Computed values

In3P2As (space group Pmm2), Sb substituting for As, 1 in 4; PET-MAD-S 1.6+D3(BJ) (machine-learned potential); substitutional energy 0.60 eV
ordered HfSe₁.₅Te₀.₅ (space group P2/m, monoclinic), neutral Te-on-Se antisite defect (Te_Se) (site 3 of 3), 24-site supercell; r2SCAN+D3(BJ); average nearest-neighbor outward relaxation at the defect site 0.051 angstrom; largest displacement of a host atom 0.078 angstrom
Cr6FeCoB4 (space group Amm2); TASK; DOS near E_F (about ±0.4 eV) 0.663 states/eV per atom
SrMg₂PtIn (space group I4mm, tetragonal), neutral vacant Sr site (Va_Sr), 25-atom simulation cell, with respect to the elemental phases; DFT (r2SCAN); formation energy 2.23 eV
TiAg2Al, (110) film, about 8 Å thick, with W for the outermost Ti; DFT (r2SCAN); calculated band gap 0.00 eV
Zr3TiNb2Sn2Pb (space group Amm2); DFT (r2SCAN); volume per atom 21.4 A^3/atom
ordered Cs₀.₅Rb₀.₅InO (space group Cm, monoclinic); hybrid DFT (HSE06); a 14.14 angstrom; b lattice parameter 3.599 angstrom; c 6.619 angstrom; mass density 4.914 g/cc; mean nearest-neighbour (NN) spacing 2.460 angstrom; β angle of the conventional unit cell 105.6 degrees
ScPdP (space group P31m, trigonal), Au on the Pd site (Au_Pd), site fraction 1/9; DFT (r2SCAN); substitutional energy 1.24 eV